{"compound": "CuV4Se8", "space_group": "F-43m", "method": "r²SCAN", "nearest neighbours (Cu–Se) [Å]": 2.37, "nearest neighbours (V–Se) [Å]": 2.45}